Formula, System, Method, Remark, "Energy of molecular adsorption, with negative values meaning bound [eV]"
clean (110) surface of tungsten, "Hf(NO3)4 adsorbed on a full inhibitor layer of butanethiol (bound by BuSH → C4H9S* + ½ H2; 6.1 per nm²), 1.48 nm² of surface per supercell", rev-vdW-DF2//r2SCAN+rVV10, "not checked against measurements; the adsorbed precursor is ionized, so this holds only at about one per cell", -0.83
amorphous Si3N4 with surface densities of 4.3 NH2 and 4.3 NH per nm², "H2O adsorbed on a full inhibitor layer of octylphosphonic acid (bound by OctPO3H2 + NH2* → PC8H18O3* + NH3; 4.3 per nm²), 1.16 nm² of surface per supercell", r2SCAN+rVV10, this method missed its lab check on layers' densities and losses; one patch of a glass that a learned potential made; the slab has a lower form, -0.26
"Ru(0001), with a full layer of H in fcc hollows", "methoxo(methyl)bis(methylcyclopentadienyl)hafnium adsorbed, 1.01 nm² cell", rev-vdW-DF2//r2SCAN+rVV10, not checked against measurements; crowded by its periodic images, -0.75
amorphous SiO2 surface bearing 4.1 OH groups per nm², "(cyclopentadienyl)tris(dimethylamido)hafnium adsorbed on a full inhibitor layer of octylphosphonic acid (bound by OctPO3H2 + OH* → PC8H18O3* + H2O; 4.1 per nm²), 1.45 nm² of surface per supercell", r2SCAN+rVV10, not checked against measurements; one patch of a glass that a learned potential made; the slab has a lower form, -0.69
"Si(100)-(2×1), with one H on each dimer atom, carrying the product of Si-H* + Ru(EtCp)(dmpd) → Si-Ru(EtCp)* + Hdmpd", "H2 adsorbed, 1.18 nm² of surface per supercell", r2SCAN+rVV10, not checked against measurements; the reference surface relaxed to a lower form, -0.25
amorphous HfO2 surface bearing 6.7 OH groups per nm², "HfCl4 adsorbed on a full inhibitor layer of butyl(dimethylamino)dimethylsilane (bound by SiMe2(nBu)(NMe2) + H* → SiC6H15* + C2H7N; 2.5 per nm²), less one molecule per cell,, 1.19 nm² of surface per supercell", ωB97M-V//r2SCAN+rVV10, not checked against measurements; includes a rearrangement of the surface; one patch of a glass that a learned potential made, -1.80
"OH-terminated disordered RuO2 layer on Ru(0001) at 3.8 OH/nm², modelling native ruthenium oxide", "tetrakis(dimethylamido)hafnium adsorbed on a full inhibitor layer of bis(dimethylamino)dimethylsilane (bound by SiMe2(NMe2)2 + H* → SiC4H12N* + C2H7N; 1.9 per nm²), less one molecule per cell,, 1.57 nm² of surface per supercell", rev-vdW-DF2//r2SCAN+rVV10, not checked against measurements; its electronic state is in doubt; one patch of a glass that a learned potential made, -1.67
"AlN(0001), with NH2 on three in four of the top Al atoms and NH3 on the rest, carrying the product of Mo(PhEt)2 → Mo(PhEt)* + PhEt", "H2 adsorbed, 1.00 nm² of surface per supercell", optB88-vdW//r2SCAN+rVV10, not checked against measurements; its electronic state is in doubt; the polar slab has an unscreened field; the precursor's own reaction is doubtful, -0.11
bare Cu(111), "H2O adsorbed on a full inhibitor layer of diethyl sulfide (bound by Et2S → C4H9S* + ½ H2; 2.7 per nm²), 1.48 nm² cell", RPBE//r2SCAN+rVV10, r2SCAN+rVV10 missed its lab check on layers' densities and losses, 0.02
pristine TiN(100), "MoCl5 adsorbed on a full inhibitor layer of phenol (bound by phenol → C6H5O* + ½ H2; 5.6 per nm²), less one molecule per cell,, 1.78 nm² of surface per supercell", rev-vdW-DF2//r2SCAN+rVV10, "not checked against measurements; its electronic state is in doubt; the adsorbed precursor has a lower state, perhaps behind a barrier; the adsorbed precursor is ionized, so this holds only at about one per cell", -1.65
amorphous Al2O3 surface bearing 7.2 OH groups per nm², "MoCl5 adsorbed on a full inhibitor layer of phenylphosphonic acid (bound by PhPO3H2 + OH* → PC6H6O3* + H2O; 3.6 per nm²), less one molecule per cell,, 1.11 nm² of surface per supercell", HSE06-D3(BJ)//r2SCAN+rVV10, not checked against measurements; one patch of a glass that a learned potential made; the reference layer relaxed to a lower form; the slab has a lower form, -1.26
clean (0001) surface of cobalt, "(1,3-cyclohexadiene)(p-cymene)ruthenium adsorbed, 1.47 nm² of surface per supercell", optB88-vdW//r2SCAN+rVV10, "not checked against measurements; a lower, reacted state exists", -1.21
bare Rh(111), "HfCl4 adsorbed on a full inhibitor layer of (dimethylamino)trimethylsilane (bound by SiMe3(NMe2) → SiC5H14N* + ½ H2; 2.0 per nm²), less one molecule per cell,, 0.99 nm² cell", optB88-vdW//r2SCAN+rVV10, not checked against measurements; its electronic state is in doubt; r2SCAN+rVV10's magnetism here may be an artefact, -2.03
"Mo(110), with half a layer of O in threefold hollows (2×1)", "MoO2Cl2 adsorbed on a full inhibitor layer of aniline (bound by aniline → C6H6N* + ½ H2; 3.9 per nm²), 1.82 nm² cell", r2SCAN+rVV10, not checked against measurements, -0.56
"Mo native oxide, modeled as a-MoO3 with 4.1 OH/nm²", "tricarbonyl(trimethylenemethane)ruthenium adsorbed on a full inhibitor layer of butanethiol (bound by BuSH + OH* → C4H9S* + H2O; 4.1 per nm²), less one molecule per cell,, 1.46 nm² of surface per supercell", r2SCAN+rVV10, not checked against measurements; one patch of a glass that a learned potential made, -0.77
"Si0.5Ge0.5(100) with OH on the Si end and H on the Ge end of each dimer, placed on alternate sides of the row", "tricarbonyl(trimethylenemethane)ruthenium adsorbed on a full inhibitor layer of (dimethylamino)trimethylsilane (bound by SiMe3(NMe2) + H* → SiC3H9* + C2H7N; 3.3 per nm²), less one molecule per cell,, 1.22 nm² of surface per supercell", HSE06-D3(BJ)//r2SCAN+rVV10, not checked against measurements; one random arrangement of the alloy, -0.59
bare W-terminated WC(0001), "RuO4 adsorbed, 0.88 nm² of surface per supercell", r2SCAN+rVV10, "not checked against measurements; a bond of the adsorbed molecule is much longer than in the gas; a lower, reacted state exists", -7.68
"amorphous TiO2 with 4.1 OH per nm², carrying the product of O-H* + Ru(cymene)(chd) → O-Ru(cymene)(chd·H)*", "H2 adsorbed, 1.46 nm² cell", r2SCAN+rVV10, not checked against measurements; one patch of a glass that a learned potential made, -0.09
hydroxylated (0001) surface of hexagonal La2O3 with 10.0 OH groups per nm², "tricarbonyl(trimethylenemethane)ruthenium adsorbed on a full inhibitor layer of butanethiol (bound by BuSH + OH* → C4H9S* + H2O; 5.8 per nm²), less one molecule per cell,, 1.20 nm² of surface per supercell", r2SCAN+rVV10, "not checked against measurements; the slab has a lower form; the surface has many forms, and lower ones may exist", -0.63
bare Pt(111), "H2 adsorbed on a full inhibitor layer of trimethoxy(propyl)silane (bound by Si(nPr)(OMe)3 → SiC6H15O3* + ½ H2; 1.8 per nm²), 1.67 nm² cell", r2SCAN+rVV10, this method missed its lab check on layers' densities and losses, -0.09
"bare TaN(100), cubic phase, distorted", "MoCl5 adsorbed on a full inhibitor layer of 3-hexyne (bound by hexyne → C6H9* + ½ H2; 3.2 per nm²), 1.54 nm² of surface per supercell", optB88-vdW//r2SCAN+rVV10, "not checked against measurements; its electronic state is in doubt; the adsorbed precursor is ionized, so this holds only at about one per cell; the ideal slab's distortion is peculiar to this cell", -1.70
wurtzite CoO(0001) with 5.7 bridging OH per nm² (a model of native cobalt oxide), "bis(dimethylamino)dimethylsilane adsorbed, 1.40 nm² of surface per supercell", optB88-vdW//r2SCAN+rVV10, not checked against measurements; includes a rearrangement of the surface; this method nearly closes the oxide's gap, -0.97
"hydroxylated monoclinic ZrO2(-111), with 4.5 bridging OH per nm²", "tricarbonyl(trimethylenemethane)ruthenium adsorbed on a full inhibitor layer of ethanol (bound by EtOH + OH* → C2H5O* + H2O; 4.5 per nm²), 1.33 nm² cell", r2SCAN+rVV10, not checked against measurements, -0.54